1. InZnSiN3 (Cc): PET-MAD-S 1.6 (machine-learned potential) volume 12 Å³/atom
2. Hg3S2Se (Cmc21): PET-MAD-S 1.6 (machine-learned potential) volume 27 Å³/atom
3. Nb3Ta5Ba2O12 (Fmmm): r2SCAN volume 13 Å³/atom
4. MoTa2S5Se (Cm): r2SCAN+D3(BJ) volume 19 Å³/atom
5. Zn3Au2Ni (P4/mmm): SG4 volume 14 Å³/atom
6. Ni5Pt3 (R3m): MEAM (force field) volume 13 Å³/atom
7. BaBiCuS3 (Cmcm): optPBE-vdW volume 25 Å³/atom
8. PtCaBa (P4/nmm): PBEsol volume 30 Å³/atom
9. Co3PtSi2 (Pmc21): MACE-MPA-0 (machine-learned potential) volume 12 Å³/atom
10. Zn2Ag3Mg3 (Immm): r2SCAN volume 17 Å³/atom
11. SnMg3Se4 (I-42m): SCAN+rVV10 volume 29 Å³/atom
12. Ga2Rh3S2 (R-3m): PBEsol volume 16 Å³/atom